{"compound": "BaNbSbO6", "space_group": "P312", "method": "DD-RSH-CAM", "calculated energy band gap [eV]": 5.58}